PBE predicts that N₂SnZn in Cm, No. 8 has a ΔE relative to the Pna21 configuration of 106.9 meV atom⁻¹.
AM05 predicts that ZnGeN2 in Pmn21 has a ΔE relative to the Pna21 configuration of 146.1 meV atom⁻¹.
PBEsol predicts that LiGaS2 in P21 has a ΔE relative to the Pna21 configuration of 46.93 meV atom⁻¹.
HSE06 gives AlCsO₄Si in P1, No. 1 (remark: doubtful: it includes the strain energy of another functional's geometry) a ΔE relative to the Pna21 configuration of 61.47 meV atom⁻¹.